{"formula": "Cs₄SSe", "sg": "R-3m", "xc": "DFT-PBEsol", "bulk modulus [GPa]": 15}
{"formula": "Mo₄NbSi", "sg": "Amm2", "xc": "hybrid DFT (HSE06)", "bulk modulus [GPa]": 251}